First-principles data

Compound	System	Method	Remark	ΔE vs. wurtzite (B4) [meV per formula unit]
rocksalt-structured ZnO with substitutional Ti (4.17% of cation sites) and charge-compensating cation vacancies (4.17% of cation sites)	zero pressure, one Zn44Ti2O48 SQS	r²SCAN	the same calculation in r2SCAN+rVV10 missed its lab check	144.5
AlN, layered hexagonal, buckling suppressed by constraint, cation-site dopants Sr (8.33%) and Si (8.33%)	zero pressure, one Al40Sr4Si4N48 SQS	HSE06 on r²SCAN+rVV10 geometries	not checked against measurements	312.7
GaN, layered hexagonal, buckling suppressed by constraint, cation-site dopants Li (8.33%) and Hf (16.7%)	zero pressure, one Ga36Hf8Li4N48 SQS	DFT-LDA	not checked against measurements	251.5
rock salt Zn0.67Mg0.33O with Sn on 4.17% of the cation sites and compensating vacancies on 4.17% of the cation sites	stress-free, one quasi-random Zn28Mg16Sn2O48 cell	r²SCAN+rVV10	this method missed its lab check	-46.2
rock salt GaN with Zn on 4.17% of the cation sites and Ge on 4.17% of the cation sites	stress-free, one quasi-random Ga44Zn2Ge2N48 cell	r²SCAN	the same calculation in r2SCAN+rVV10 missed its lab check	930.0
AlN in the NaCl (B1) structure containing 4.17% lithium and 8.33% hafnium on the metal sites	zero pressure, one Al42Hf4Li2N48 SQS	r²SCAN+rVV10	this method missed its lab check	233.2
AlN in the NaCl (B1) structure containing 25% magnesium and 25% zirconium on the metal sites	zero pressure, one Al24Mg12Zr12N48 SQS	r²SCAN+rVV10	this method missed its lab check	-19.7
layered hexagonal (held flat) AlN with Ca on 25% of the cation sites and Sn on 25% of the cation sites	stress-free, one quasi-random Al24Ca12Sn12N48 cell	DFT-LDA	not checked against measurements	166.9